First-principles data

Task: estimate the DFT-r2SCAN result for LaNiAl4 intermetallic [Pmma, No. 51].
Answer: density ρ 4.61 g/cm^3, energy relative to competing phases 79 meV per atom, E_coh per atom 4.33 eV/atom and D(EF) 0.60 per eV per atom

Q: What does r2SCAN+rVV10 give for RbPt2Se3 (rubidium platinum selenide) [R-3m, No. 166]?
A: The density ρ is 7.52 g/cm^3, the energy relative to competing phases is -42 meV per atom and the E_coh per atom is 4.26 eV/atom.

In the lab, LiInS2 (Pna21) shows a density of 3.54 g/cm³ (orthorhombic).
Task: estimate the DFT-r2SCAN result for β-NaFeO2-type lithium indium sulfide.
Answer: density ρ 3.37 g/cm^3, energy relative to competing phases -63 meV per atom and E_coh per atom 3.61 eV/atom

Task: estimate the DFT-r2SCAN result for TaZrNa3Si3O12 [Cc, No. 9].
Answer: density ρ 3.92 g/cm^3, energy relative to competing phases 29 meV per atom and E_coh per atom 6.21 eV/atom

Q: What does DFT-r2SCAN give for Zn2BeO3 (zinc beryllium oxide) [Imm2, No. 44]?
A: The density ρ is 5.23 g/cm^3, the energy relative to competing phases is 63 meV per atom and the E_coh per atom is 4.54 eV/atom.

Q: What does DFT-r2SCAN give for PbIn2O5 (lead indium oxide) [Pnma, No. 62] (spin polarization neglected)?
A: The density ρ is 7.98 g/cm^3 and the E_coh per atom is 4.15 eV/atom.

Task: estimate the DFT-r2SCAN result for Y3AlO6 (yttrium aluminum oxide) [Cmc21, No. 36].
Answer: density ρ 4.96 g/cm^3, energy relative to competing phases 15 meV per atom and E_coh per atom 7.04 eV/atom

Task: estimate the optB86b-vdW result for Ga2MgSiN4 [I-42m, No. 121].
Answer: density ρ 4.62 g/cm^3 and energy relative to competing phases 25 meV per atom

Q: What does DFT-r2SCAN give for CsMo3O9 (cesium molybdenum oxide) [C2/m, No. 12]?
A: The density ρ is 4.65 g/cm^3, the energy relative to competing phases is 17 meV per atom and the E_coh per atom is 5.49 eV/atom.

Q: What does DFT-r2SCAN give for Mn4FeGe (manganese iron germanide) [Cm, No. 8]?
A: The density ρ is 7.19 g/cm^3, the energy relative to competing phases is 39 meV per atom, the E_coh per atom is 3.65 eV/atom and the D(EF) is 0.42 per eV per atom.

When Na2CO3 (C2/m) is measured, the density is 2510 kg/m³ (323 to 373 K) and the cohesive energy is 2809.5 kJ/mol (298 K).
Q: What does r2SCAN+rVV10 give for alpha-soda ash?
A: The density ρ is 2.48 g/cm^3, the energy relative to competing phases is 30 meV per atom and the E_coh per atom is 4.97 eV/atom.

Task: estimate the DFT-r2SCAN result for Sc4MgAg3 intermetallic [Pmmm, No. 47].
Answer: density ρ 5.32 g/cm^3, energy relative to competing phases 10 meV per atom, E_coh per atom 3.51 eV/atom and D(EF) 0.79 per eV per atom

Measurements on GeS2 (orthorhombic, Fdd2) find a density of 2.94 g/cm³ (287 K).
Task: estimate the vdW-DF-cx result for germanium(IV) sulfide (GeS2) [P63mc, No. 186].
Answer: density ρ 3.88 g/cm^3 and energy relative to competing phases 61 meV per atom

Q: What does DFT-r2SCAN give for Ni4Al3Si (nickel aluminum silicide) [R3, No. 146]?
A: The density ρ is 6.10 g/cm^3, the energy relative to competing phases is 0 meV per atom, the E_coh per atom is 4.89 eV/atom and the D(EF) is 0.24 per eV per atom.

Task: estimate the DFT-r2SCAN result for TaMn3Ni12 intermetallic [Im-3m, No. 229].
Answer: density ρ 9.55 g/cm^3, energy relative to competing phases 12 meV per atom, E_coh per atom 4.82 eV/atom and D(EF) 0.65 per eV per atom

Task: estimate the DFT-r2SCAN result for Hg2AgBS4 [I-42m, No. 121].
Answer: density ρ 6.44 g/cm^3, energy relative to competing phases 38 meV per atom and E_coh per atom 2.99 eV/atom

Q: What does r2SCAN+rVV10 give for La5GeTe4 [I4/m]?
A: The density ρ is 6.39 g/cm^3, the energy relative to competing phases is 7 meV per atom, the E_coh per atom is 5.26 eV/atom and the D(EF) is 0.53 per eV per atom.

Q: What does DFT-r2SCAN give for alpha-NaFeO2-type HfSrN2 [R-3m, No. 166] (spin polarization neglected)?
A: The density ρ is 8.56 g/cm^3 and the E_coh per atom is 6.03 eV/atom.

Q: What does r2SCAN0 give for Ag8Bi7TiF32 (silver bismuth titanium fluoride) [I4/mmm, No. 139]?
A: The density ρ is 7.03 g/cm^3 and the energy relative to competing phases is 60 meV per atom.

Q: What does r2SCAN+rVV10 give for AgHg2InSe4 [I-4]?
A: The density ρ is 6.90 g/cm^3, the energy relative to competing phases is 15 meV per atom and the E_coh per atom is 2.62 eV/atom.

Q: What does r2SCAN+U give for Gd2WO6 (gadolinium tungsten oxide) [P212121, No. 19]?
A: The density ρ is 8.14 g/cm^3 and the energy relative to competing phases is 9 meV per atom.

Task: estimate the DFT-r2SCAN result for Mg4HgS5 (magnesium mercury sulfide) [R3m, No. 160].
Answer: density ρ 3.26 g/cm^3, energy relative to competing phases 38 meV per atom and E_coh per atom 3.56 eV/atom

Task: estimate the DFT-r2SCAN result for Al2ZnGeN4 [I-42m, No. 121].
Answer: density ρ 4.74 g/cm^3, energy relative to competing phases 9 meV per atom and E_coh per atom 4.94 eV/atom

Q: What does optB86b-vdW give for ScSI [Pmmn, No. 59]?
A: The density ρ is 3.88 g/cm^3 and the energy relative to competing phases is -8 meV per atom.